{"compound": "AgAlGeSe4", "space_group": "I-4", "method": "r²SCAN+rVV10 shifted to the HSE06 gap", "ordinary refractive index at 589 nm": 2.82, "nc(589 nm)": 2.79}
{"compound": "LiFe2OF5", "space_group": "Pc", "method": "r²SCAN+U shifted to the HSE06 gap", "RI at 589 nm (15° from the c axis)": 1.66, "refractive index n along [010] at λ = 589 nm": 1.75, "n(589 nm) at 42° from the a axis": 1.81}
{"compound": "RbFe(HPO3)2", "space_group": "P6_3mc", "method": "r²SCAN+U shifted to the HSE06 gap", "ordinary refractive index at 589 nm": 1.73, "nc(589 nm)": 1.66}
{"compound": "C16H14BrCuN2O", "space_group": "P-1", "method": "r²SCAN+rVV10 shifted to the HSE06 gap", "refractive index at 589 nm for light polarized at 32° to b": 1.70, "n(589 nm) at 58° from the a axis": 2.13, "RI at 589 nm (27° from the c axis)": 3.43}
{"compound": "CsBiMgI6", "space_group": "P312", "method": "r²SCAN+rVV10 shifted to the HSE06 gap", "ordinary refractive index at 589 nm": 2.25, "nc(589 nm)": 2.16}
{"compound": "CsSmHgTe3", "space_group": "Cmcm", "method": "r²SCAN+rVV10 shifted to the HSE06 gap", "refractive index along the a axis at 589 nm": 3.24, "refractive index n along [010] at λ = 589 nm": 2.93, "nc(589 nm)": 3.32}
{"compound": "Tl5AsS4Cl2", "space_group": "Amm2", "method": "r²SCAN+rVV10 shifted to the HSE06 gap", "refractive index along the a axis at 589 nm": 3.26, "refractive index n along [010] at λ = 589 nm": 2.79, "nc(589 nm)": 2.59}
{"compound": "ThH2Br2", "space_group": "R-3m", "method": "r²SCAN+rVV10 shifted to the HSE06 gap", "ordinary refractive index at 589 nm": 2.31, "nc(589 nm)": 2.21}